First-principles data

methylated amorphous SiO2 (a model of SiOCH), with 2.8 Si-CH3 and 1.4 OH per nm², reaction Ru(tmm)(CO)3 → Ru(tmm)(CO)2* + CO (Ru(tmm)(CO)3 = tricarbonyl(trimethylenemethane)ruthenium) at a full inhibitor layer of (dimethylamino)dimethyl(octyl)silane (bound by SiMe2(nOct)(NMe2) + H* → SiC10H23* + C2H7N; 0.7 per nm²), 1.45 nm² cell, gas at 10 Pa by transition-state theory on optB88-vdW//r2SCAN+rVV10 (remark: not checked against measurements; one patch of a glass that a learned potential made; the slab may have a lower form; with estimated vibrations) -> Arrhenius activation energy for reaction from the adsorbed state (250 °C) 1.93 eV, log10 of the rate constant from the adsorbed state in s⁻¹ at 250 °C -5.5, log10 of the rate constant of the reverse reaction in s⁻¹ at 250 °C 9.7, k$_{B}$ T² d ln k$_{des}$/dT for the gaseous product at 250 °C 0.27 eV, log10 k in s⁻¹ for the product desorption step at 250 °C 11.4, lg of the reactive collision probability at the surface at 250 °C -17.2